When an unsupported 8-cation-layer (011) slab cleaved from ferroelectric o-ZrO2 (Pca21) (c-axis polarization, per 38 Å² cell: 1 extra OH⁻ on the positive side, 1 extra H⁺ on the negative side) is calculated with one-shot HSE06 on r2SCAN+rVV10 orbitals and geometries (remark: this method missed its lab check; sensitive to the arrangement of H; the k-mesh can miss a band edge), the bulk-referenced ionization potential of the positively polarized surface is 8.01 eV and the ionisation energy I from bulk E_v at the surface with negative bound charge is 6.87 eV.
When an O atom (neighbours Ga at 1.91 Å (which has 3 O), Zn at 2.02 Å (4 O), Zn at 2.07 Å (4 O), Zn at 2.08 Å (4 O); 2.74 Å from the defect) at an O vacancy (charge 0; the missing O was bonded to 2 Ga and 1 Zn; nearest metals Ga at 1.4 Å, Ga at 1.5 Å, Zn at 2.8 Å, In at 2.9 Å and In at 3.4 Å) in amorphous InGaZnO4 is calculated with r²SCAN (remark: not checked against measurements; a learned potential made the glass; includes a lasting rearrangement of the glass; with the core hole its sign may differ), the O 1s XPS binding energy shift (initial-state approximation) referenced to the mean of all O sites in the defect-free film is -0.09 eV and the initial-state O 1s core-level shift (CLS) from the same atom's binding energy in the pristine structure is 0.58 eV.
We ran ωB97M-V//ωB97X-D3(BJ) on the gas-phase dissociative ionization e⁻ + BMe2(PH3) → BMe(PH3)⁺ (rearranged) + CH3 + 2 e⁻ (remark: not checked against measurements; a structure keeps a stray imaginary mode) and found that its thermodynamic threshold energy at 0 K is 9.63 eV.
We ran PBE0-D3(BJ)/SMD//B3LYP-D4 with 12 explicit outer waters on the reaction of [TaF2(OH)3(H2O)] with HF in water to give [TaF3(OH)2(H2O)] and H2O (remark: not checked against measurements, and ωB97M-V/SMD's mean absolute error on binding constants is 1.8 log units) and found that its log_10 K (25 °C) is 4.1.
When the reaction O-SiH2I* + OH → O-SiH2(OH)* + I (ligand's substitution by a radical; following O-H* + SiH2I2 → O-SiH2I* + HI; the grafted Si is bonded to one O of the surface) on α-cristobalite SiO2(101) surface with a single-silanol density of 4.9 nm⁻² (periodic surface cell, 1.63 nm²) is calculated with HSE06-D3(BJ)//r2SCAN+rVV10 (remark: not checked against measurements), the reaction energy from separated reactants to separated products is -1.96 eV, the E_rxn at the most stable site found (separated products vs. separated reactants) is -2.19 eV, the reaction energy excluding product desorption (separated reactants to adsorbed products) is -2.22 eV and the desorption energy of the gaseous product is 0.26 eV.
When one P atom on defective freestanding ML h-BN (single V_B) (permeation TS) is calculated with r2SCAN+rVV10, the maximum guest harmonic frequency in the rigid-sheet approximation is 697 cm⁻¹, the 2nd highest harmonic normal-mode frequency of the guest with all host atoms fixed is 697 cm⁻¹ and the harmonic wavenumber of the guest with the sheet held still (3rd highest mode, negative if imaginary) is -499 cm-1.
When the exchange reaction Si(CH3)4(g) + AlCl3(g) → SiCl(CH3)3(g) + Al(CH3)Cl2(g) is calculated with CCSD(T)//ωB97X-D3(BJ) (remark: not checked against measurements), the enthalpy change of the reaction at 298 K is 29.0 kJ/mol.
We ran PBEsol on Sc on a lattice site (Sc_Ni) in Ni (Fm-3m, no. 225) and found that its m_loc (solute) is -0.1 μ_B and its total magnetization change on defect formation is -3.3 μ_B.
When the reaction SiCl2(g) + CH3* → CH2(SiHCl2)* (insertion in a surface bond) at a surface C atom at a step's edge on bilayer-stepped 4H-SiC(0001), otherwise H-saturated (neighbouring C atom carrying H, lateral cell area 2.62 nm²) is calculated with transition-state theory on r2SCAN+rVV10 (remark: not checked against measurements), the log10(rate/s⁻¹) per free site from the gas at 1 Torr, 1100 °C is -3.6, the log10(rate/s⁻¹) per free site from the gas at 1 Torr, 1350 °C is -2.7, the log10(rate/s⁻¹) per free site from the gas at 1 Torr, 1600 °C is -2.0, the log10 of the surface reaction rate constant in s⁻¹, starting from the adsorbed state, at 1100 °C is 5.7, the log10 of the surface reaction rate constant in s⁻¹, starting from the adsorbed state, at 1350 °C is 6.7 and the log10 of the surface reaction rate constant in s⁻¹, starting from the adsorbed state, at 1600 °C is 7.5.
When a surface Cu atom (bonded to 9 Cu, and to Si of the adsorbate; level with the adsorbate-free surface's top heavy atom; Cu-Cu 2.48 to 2.55 Å, Cu-adsorbate Si 2.73 Å) beside the adsorbed product of the step SiH2Cl2 → SiH2Cl* + Cl* on bare Cu(111) (coverage 1.14 per nm²) is calculated with PBEsol ΔSCF on r2SCAN+rVV10 geometries (remark: its lab check passed, but had no case like this; the product may have lower forms), the Cu 2p3/2 BE (vs. E_F, one-point calibration to experiment) is 932.62 eV and the Cu 2p3/2 core-level shift with respect to the substrate line is -0.19 eV.
When cleavage through a sheet of Se on Al sites in the (111) plane of Al (Fm-3m) (3.63 Se per nm² or 1 per 4 primitive cells of the plane, neutral cell, cut between atomic planes 2.30 Å apart) is calculated with r²SCAN (remark: not checked against measurements), the relaxed work of separation W_sep (both surfaces combined) is 0.683 J m⁻².
We ran rev-vdW-DF2 on CH3C(O)CHC(CH2)O adsorbed on Rh(111) precovered with 23.5 B per nm² (1.57 nm² cell) (remark: this method missed its lab check on clean surfaces; the surface itself rearranges; the layer has a lower arrangement that the search missed; the search may have missed a lower arrangement of the layer; the clean surface's cell may differ in width) and found that its change in adsorbate binding energy from the clean surface (positive = weakened, negative = strengthened) is -2.06 eV.
When the aqueous conversion of [Cu(HSO4)(H2O)3] (distorted seesaw, singlet, ligand bound by 1 sulfuryl O, protonated at sulfuryl O) to [Cu(HSO4)(H2O)2] (T-shaped, singlet, ligand bound by 1 sulfuryl O, protonated at sulfuryl O) (balanced by liquid water; ligand, in any protonation state: sulfate) is calculated with PBE0-D3(BJ)/SMD//B3LYP-D4 with no outer waters (remark: not checked against measurements), the standard-state Gibbs free energy change (25 °C) is -1.7 kJ/mol.
When one impact of a neutral 5 eV Ar atom on (0001) surface of graphite (impact at 45° to the surface normal on a slab at 0 K, incoming line at perpendicular distances of 1.90 and 0.92 Å from two uppermost C atoms) is calculated with r2SCAN molecular dynamics (remark: not checked against measurements; one trajectory, not a mean), the number of slab bonds that remain broken is 0.00.
We ran r2SCAN+rVV10//rev-vdW-DF2 on the reaction BH3* + Br* → BH2* + HBr* on Mo(321) (remark: not checked against measurements) and found that its ΔE_r (each adsorbed species calculated separately) is 2.26 eV.
We ran r²SCAN on a F interstitial defect (F_i) in Al3Ni2 (P-3m1, no. 164) (remark: not checked against measurements) and found that its defect formation energy relative to the lowest-energy F site at the Ni-rich limit where a native defect becomes spontaneous is 0.73 eV, its defect formation energy relative to the lowest-energy F site at the Al-rich limit where a native defect becomes spontaneous is 1.71 eV and its formation energy above that of the most favorable F site, for chemical potentials at the middle of their allowed range is 1.22 eV.